zinc blende gallium antimonide, substitutional copper on the gallium site, charge -2 by PBEsol (remark: the host's gap nearly or wholly closes in this functional) → force constant k of the Cu–Sb stretch (4 nearest Sb atoms) 4.7 eV/Å²